Computed values

Al$_2$PAs (space group R3m), (11$\bar{2}$0)-oriented surface, d$_{slab}$ = 5.9 Å
functional: DFT (PBE)
surface energy: 0.86 J/m²

alpha-CuInSe$_2$, (110)-oriented surface, d$_{slab}$ = 4.2 Å
functional: PET-OMat-S (machine-learned potential)
surface energy: 0.28 J/m²

IrNiSi$_2$ (space group Pmn2$_1$), (010)-oriented surface, d$_{slab}$ = 10.5 Å
functional: optB88-vdW
remark: doubtful: it includes the strain energy of another functional's geometry
surface energy: 2.56 J/m²

GaSb, (110)-oriented surface, d$_{slab}$ = 8.6 Å
functional: MACE-MPA-0 (machine-learned potential)
surface energy: 0.42 J/m²

TiO2(B) (space group C2/m), (001) surface, 12.5 Å film
functional: DFT (PBE)
remark: doubtful: it includes the strain energy of another functional's geometry
surface energy: 0.33 J/m²
measured: TiO2 (rutile, P42/mnm): mean surface energy = 2.2 J/m² (surface enthalpy)

zinc-blende MgSe (space group F-43m), (110) surface, 16.8 Å film
functional: PET-OMAD-S (machine-learned potential)
surface energy: 0.48 J/m²

TaNbP$_2$ (space group Imm2), (010)-oriented surface, d$_{slab}$ = 6.6 Å
functional: DFT (PBE)
remark: doubtful: it includes the strain energy of another functional's geometry
surface energy: 2.69 J/m²

Mg3ZnO4 (space group P4/mmm), (110) surface, 6.3 Å film
functional: PBE+D3(BJ)
remark: doubtful: it includes the strain energy of another functional's geometry
surface energy: 1.28 J/m²

marcasite-type FeSe2 (space group Pnnm), (010) surface, 8.7 Å film
functional: SevenNet-l3i5 (machine-learned potential)
surface energy: 0.89 J/m²

SnSeTe (space group P3m1), (11$\bar{2}$0)-oriented surface, d$_{slab}$ = 6.2 Å
functional: DFT (PBEsol)
surface energy: 0.41 J/m²

Ca$_2$CuO$_2$Cl$_2$ (space group I4/mmm), (100)-oriented surface, d$_{slab}$ = 5.7 Å
functional: AM05
remark: doubtful: it includes the strain energy of another functional's geometry
surface energy: 0.90 J/m²

YTiGe (space group P4/nmm), (100)-oriented surface, d$_{slab}$ = 4.0 Å
functional: r2SCAN meta-GGA
remark: doubtful: it includes the strain energy of another functional's geometry
surface energy: 1.60 J/m²

Au$_4$Al (space group R$\bar{3}$m), (10$\bar{1}$1)-oriented surface, d$_{slab}$ = 7.7 Å
functional: DFT (PBEsol)
surface energy: 1.01 J/m²

Hf$_2$TiCN$_2$ (space group Imm2), (010)-oriented surface, d$_{slab}$ = 11.3 Å
functional: DFT (PBE)
surface energy: 1.49 J/m²

Zr2Ag (space group I4/mmm), (001) surface, 12.1 Å film
functional: PET-MAD-S 1.6 (machine-learned potential)
surface energy: 2.54 J/m²

MgZn2O3 (space group Imm2), (010) surface, 14.5 Å film
functional: DFT (PBE)
remark: doubtful: it includes the strain energy of another functional's geometry
surface energy: 0.98 J/m²